DFT results

[r²SCAN] O vacancy with 2 N in place of 2 O beside it near the interface of amorphous Al2O3 on β-Ga2O3(-201), distance into β-Ga2O3 from interface 1: 1.1 Å (remark: one site in one model; the defect moves or rebonds away from this site; includes a wider rearrangement of the stack; not checked against measurements): passivation reaction energy (negative if exothermic) exchanging atoms with N2 molecules and O2 molecules (Fermi level at mid-gap of β-Ga2O3) = 8.87 eV